DFT results

Within mBJ, Hf2GeO6 (Immm, orthorhombic) (remark: doubtful) is found to have a directional harmonic mean hole mass ⟨1/m_h*⟩⁻¹ of 1.174 m₀.